When orthorhombic NaLiPo₂Se₂S₂ (F222) is calculated with GGA-PBEsol, the atomic volume is 24.1 Å³/atom.